r2SCAN ΔSCF on r2SCAN+rVV10 geometries run on dried amorphous SiO2 surface with strained, exposed Si and a free OH density of 1.4 nm⁻², Cl atom (bonded to Hf, and to Si of the surface; Cl-Hf 2.65 Å, Cl-surface Si 2.21 Å) of intact adsorbed HfCp2Cl2, adsorbate coverage of 0.69 per nm² (remark: not checked against measurements; one small patch, and a learned potential made the glass; the surface is metastable, as it has a lower form) finished: core-level Cl 2p3/2 binding-energy shift (relative to Cl bonded to Hf in gaseous HfCp2Cl2) = 1.80 eV, initial-state part of the Cl 2p3/2 shift (relative to Cl bonded to Hf in gaseous HfCp2Cl2) = 2.48 eV, final-state (screening) part of the Cl 2p3/2 shift (relative to Cl bonded to Hf in gaseous HfCp2Cl2) = -0.68 eV
RPBE ΔSCF on r2SCAN+rVV10 geometries run on clean (010) face of orthorhombic NiSi (Pnma, shortest axis b), C atom (bonded to H and 2 C) of intact adsorbed Ru(EtCp)2, adsorbate coverage of 0.44 per nm² (remark: its lab check passed, but had no case like this; the thin slab distorts; the surface is metastable, as it has a lower form; partly dissociated, with a bond stretched by over 18%) finished: C 1s core-level binding energy (CLBE, Fermi-level reference, aligned to one measured peak) = 283.97 eV
harmonic transition-state theory on RPBE//rev-vdW-DF2 run on the reaction SiHCl3* → SiCl3* + H* on Si-terminated Mo3Si(110) precovered with 8.9 Cl per nm², 1.35 nm² cell (remark: the layer rearranges into a higher form than its reference, and a lower one may exist; DFT didn't follow the whole path; may be too fast, as any rise to the separated fragments isn't counted; the reactant is unbound in this method, so this means little) finished: log₁₀ of the forward rate constant k_f (s⁻¹) at 200 °C = -34.2, log₁₀ of the forward rate constant k_f (s⁻¹) at 300 °C = -26.2, log₁₀ of the forward rate constant k_f (s⁻¹) at 400 °C = -20.6
HSE06 (partly with r2SCAN force constants) + T-matrix run on beta-Si3N4 in P6_3/m, substitutional Mn impurity at the Si site (Mn_{Si}), charge state -2, 5 unpaired electrons (remark: not checked against measurements; the defect's scattering is probably a little low; a charged defect's resonance can depend on the cell's size; leaves out scattering by the defect's spin or reorientation; this method makes the pure crystal's conductivity far too high) finished: lowest resonant phonon-scattering frequency, sharp or broad, from the scattering phase shifts = 4.4 THz
harmonic transition-state theory on RPBE//rev-vdW-DF2 run on reaction Hf(N(CH3)2)3(NH3)(Cp)* → Hf(HN(CH3)2)(N(CH3)2)2(NH2)(Cp)* on Hf/N-terminated HfN(100) (remark: a much lower path may exist) finished: log₁₀ of the forward rate constant k_f (s⁻¹) at 200 °C = 1.2, log₁₀ of the forward rate constant k_f (s⁻¹) at 300 °C = 3.3, log₁₀ of the forward rate constant k_f (s⁻¹) at 400 °C = 4.7, log10 of the reverse rate coefficient in s⁻¹ at 300 °C = -3.8
ωB97M-V//r2SCAN+rVV10 run on non-crystalline HfO2 with 6.7 F atoms per square nanometre, ligand transfer F* + Hhfac → hfac* + HF, which hands hfac to a top Hf atom (originally bonded to 5 F and 1 O), 1.19 nm² surface cell (remark: not checked against measurements; one patch of a glass that a learned potential made; the surface is metastable, as it has a lower form) finished: ΔE of the deepest bound state found vs. the separated reactants = -1.61 eV, ΔE_r from the lowest-energy bound state found to the separated products = 1.07 eV
DFT (PBEsol) run on O diffusion in bulk hcp Ti (remark: the same calculation in r2SCAN missed its lab check) finished: migration barrier of interstitial O = 2.20 eV
LAK on r2SCAN geometries run on amorphous Ga-Zn mixed oxide with a molar Ga-to-Zn ratio of 1:2, O atom (bonded to 1 Ga and 3 Zn; 3.20 Å from the defect) at interstitial H (charge -1; as a hydroxyl; nearest metals Zn at 2.4 Å, Zn at 2.4 Å, Zn at 2.7 Å, Zn at 2.9 Å and Ga at 3.3 Å) (remark: such values missed their lab check; a learned potential made the glass; metals trap two of the electrons, and in HSE06 such forms are almost never as stable as charge +1; includes a lasting rearrangement of the glass) finished: ¹⁷O quadrupole coupling constant (C_Q) = 2.80 MHz
r2SCAN+rVV10//rev-vdW-DF2 run on CH3NC(CH3)NC adsorbed on the Co(0001) surface (remark: the same calculation in rev-vdW-DF2 missed its lab check) finished: formation energy taking CH4(g), NH3(g) and H2(g) as reference states = 5.23 eV
r2SCAN + one-dimensional multiphonon theory with HSE06 coupling run on cubic Sc2O3 in Ia-3, substitutional N impurity at the O site (N_{O}), μ_tot(q = 0) = 1 μB, μ_tot(q = -1) = 0 μB (remark: such values missed their lab check badly, and real capture can be far faster) finished: electron capture cross section by direct multiphonon emission at 300 K for the defect in charge state 0 = 1.9e-22 cm²
LAK ΔSCF on r2SCAN geometries run on amorphous mixed oxide of indium, gallium and zinc in the atomic proportions 3:2:1, O atom (neighbours In at 2.06 Å (which has 6 O), In at 2.06 Å (6 O), In at 2.13 Å (6 O); 3.76 Å from the defect) at interstitial H (charge -1; as H on metal; nearest metals Ga at 1.5 Å, In at 2.3 Å, Ga at 3.4 Å, Ga at 3.7 Å and Zn at 3.8 Å) (remark: not checked against measurements; a learned potential made the glass; usually not the lowest form at this charge; includes a lasting rearrangement of the glass; without the cell's charged background, about 0.2 eV higher per unit of positive charge) finished: XPS chemical shift ΔE_b of the O 1s level relative to its mean in the defect-free film = -0.88 eV
PBE0-D3(BJ)/SMD//B3LYP-D4 with 12 explicit outer waters run on aqueous half-reaction [VO3F]²⁻ + H2O + H⁺ + e⁻ ⇌ [VOF(OH)3]²⁻ (remark: the method's mean absolute error on like measurements is 0.19 V) finished: standard electrode potential vs SHE = 0.40 V